{"compound": "Ga₂GeO₅", "space_group": "P-1", "system": "temperature: 300", "method": "DFT-r2SCAN", "lattice thermal conductivity along [001] at 300 K obtained by solving the BTE with r2SCAN force constants [W m-1 K-1]": 10.48}